DFT results

crystal  space group  system  method  remark  substitution energy E_sub [eV]
trigonal InNiY  P31m, No. 157  Hf-for-Y substitution, 1/9 substitution  DFT (LDA)  doubtful: it includes the strain energy of another functional's geometry  0.42
wurtzite CdTe  P63mc  Cu substituting for Cd, 1 in 18  hybrid DFT (HSE06)  -  1.70
orthorhombic Ga₃In₂Sb₅  F222, No. 22  Se-for-Sb substitution (next to 4 In and 2 Sb), 1/15 substitution  N12  doubtful: it includes the strain energy of another functional's geometry  -0.41
monoclinic Y₄CSeS₂  P2/m, No. 10  I-for-S substitution (site 2 of 2), 1/8 substitution  DFT-PBEsol  -  1.76